MoCp2Cl2 adsorbed on Mo(110) precovered with 14.3 Al per nm², 1.75 nm² cell by r²SCAN+rVV10//rev-vdW-DF2 (remark: the same calculation in rev-vdW-DF2 missed its lab check on clean surfaces; an adsorbed state may be short-lived; it may split as it lands; the clean surface was searched harder than the layer; it binds differently on the clean surface) => E$_{ads}$ − E$_{ads}$(clean surface), positive if weaker 1.88 eV
amorphous In-Zn-O with In:Zn = 1:1, Zn atom (bonded to 4 O; 3.62 Å from the defect) at an O vacancy (charge 0; the missing O was bonded to 1 In and 2 Zn; nearest metals Zn at 1.7 Å, In at 1.8 Å, Zn at 2.3 Å, Zn at 3.4 Å and Zn at 3.5 Å) by LAK on r²SCAN geometries (remark: such values missed their lab check; a learned potential made the glass; the structure isn't a minimum in HSE06) => ⁶⁷Zn quadrupolar coupling constant C_Q -26.8 MHz
amorphous In-Ga-Zn oxide (In:Ga:Zn = 10:1:1), O atom (bonded to 3 In and 1 Zn; 3.07 Å from the defect) at an O vacancy holding one H (charge +1; as H on metal; the missing O was bonded to 1 In, 1 Ga and 1 Zn; nearest metals Ga at 1.8 Å, Zn at 2.0 Å, In at 2.2 Å, In at 3.3 Å and In at 3.7 Å) by r2SCAN (remark: such values missed their lab check; a learned potential made the glass; the structure isn't a minimum in HSE06; the sign means little, as η is near 1) => ¹⁷O quadrupolar coupling constant C_Q 1.48 MHz, asymmetry parameter η of the electric field gradient tensor 0.98
elementary step SiH$_{3}$CH$_{3}$* → SiH$_{2}$CH$_{3}$* + H* on CoSi$_{2}$(111) (Si termination) with 1,4-diisopropyl-1,4-diazabutadiene pre-adsorbed at 0.7 per nm², 1.49 nm² cell, iPr-dad: 1,4-diisopropyl-1,4-diazabutadiene by harmonic transition-state theory on r²SCAN+rVV10//rev-vdW-DF2 (remark: the same calculation in rev-vdW-DF2 missed its lab check on clean surfaces' barriers; DFT didn't follow the whole path; an earlier saddle may be higher) => log10 k$_{fwd}$ (s⁻¹) at 200 °C 13.0, log10 k$_{fwd}$ (s⁻¹) at 300 °C 13.1, log10 k$_{fwd}$ (s⁻¹) at 400 °C 13.1, log10 of the backward rate constant in site⁻¹ s⁻¹ at 300 °C and unit coverages 3.5
Si$_{3}$H$_{8}$* → SiH$_{3}$SiHSiH$_{3}$* + H* on Si-terminated NiSi$_{2}$(111) with 15.6 Si/nm² preadsorbed, 1.15 nm² cell by harmonic transition-state theory on r²SCAN+rVV10//rev-vdW-DF2 (remark: the same calculation in rev-vdW-DF2 missed its lab check on clean surfaces' barriers) => log10 k$_{fwd}$ (s⁻¹) at 200 °C 6.2, log10 k$_{fwd}$ (s⁻¹) at 300 °C 7.3, log10 k$_{fwd}$ (s⁻¹) at 400 °C 8.2, log10 of the reactive sticking coefficient at 300 °C -5.5
hexagonal vanadium mononitride (VN) [#187], Pt substitutional on N (Pt$_\text{N}$) by PBEsol on r²SCAN geometries (remark: not checked against measurements; may not be converged with the cell's size) => solution energy of Pt relative to bulk Pt and N$_{2}$ 10.19 eV
zincblende boron nitride, Mn substitutional on B (MnB), charge -1, spin 5/2, about Td symmetry, nucleus: Mn with 4 N at 1.86 Å, part of the defect and with the most spin by HSE06 (remark: transition-metal guests' couplings missed their lab check; the orbital term is left out, and may be large) => smallest-magnitude principal value of the ⁵⁵Mn hyperfine tensor -81.9 MHz, ⁵⁵Mn principal hyperfine coupling constant of intermediate magnitude -81.9 MHz, A(⁵⁵Mn) principal value of largest magnitude -81.9 MHz, core contribution to the isotropic hyperfine coupling A$_{iso}$(⁵⁵Mn) -199 MHz
amorphous Ga$_{2}$O$_{3}$ (a-Ga$_{2}$O$_{3}$), O atom (bonded to 3 Ga; 3.84 Å from the defect) at an O vacancy (charge 0; the missing O was bonded to 3 Ga; nearest metals Ga at 1.5 Å, Ga at 1.6 Å, Ga at 2.1 Å, Ga at 3.2 Å and Ga at 3.4 Å) by r2SCAN (remark: such values missed their lab check; a learned potential made the glass) => ¹⁷O quadrupolar coupling constant C_Q 6.78 MHz, asymmetry parameter η of the electric field gradient tensor 0.34
thermal ALD of CuAl on Al/Cu-terminated η2-CuAl(001) (axes b < c < a) from Cu(dmap)2, then Al(CH3CH(CH2)CH3)3, doses: 10 Pa for 2 s then 100 Pa for 10 s, with 5 s purges, dmap: 1-dimethylamino-2-propoxide by a mean-field microkinetic model on optB88-vdW//rev-vdW-DF2 (worse than guessing on published processes) (remark: this model missed its lab check; growth from the precursor alone may be false; the precursor already loosens a ligand as it lands; the model has no sink for the precursor's carbon, so any that stays limits growth; saturation is unsure, as dense layers rebuild the surface; unlimited, CVD-like growth from an endless supply of gas, off the film's composition, with solid C favoured; the amount may depend on the film's assumed reach; the co-reactant alone keeps depositing its own metal; the cycles swing, perhaps falsely, and their mean is taken) => net per-cycle Al growth at 200 °C 43 atoms/nm², net per-cycle Cu growth at 200 °C 1.3 atoms/nm²
bare hexagonal La$_{2}$O$_{3}$(0001), ordered monolayer of the phosphonic acid C18H39O3P (R-PO(OH)2 → RPO3H* + H*, R = octadecyl, H* on a surface anion), 4.99 molecules per nm², 2 per cell by optB88-vdW on rev-vdW-DF2 geometries (remark: not checked against measurements; protons moved, so the layer isn't quite the equation's product; includes a rearrangement of the surface) => energy change per molecule on reaction of the gas with the uncoated surface (negative if energy is released) -4.35 eV
tetragonal Ti$_{2}$CN [#141], Zn substitutional on N (ZnN), an ordered alloy by optB86b-vdW on r²SCAN geometries (remark: not checked against measurements) => solution energy of Zn relative to bulk Zn and N$_{2}$ 6.34 eV
CH$_{3}$_ad on the IrAl(110) facet terminated by both Al and Ir and already bearing PF$_{3}$ at a surface density of 2.9 nm⁻², 1.02 nm² cell by rev-vdW-DF2 => net QTAIM charge on the adsorbate -0.18 e, ΔWF on adsorption -0.07 eV, maximum harmonic vibrational wavenumber of the adsorbate 3035 cm⁻¹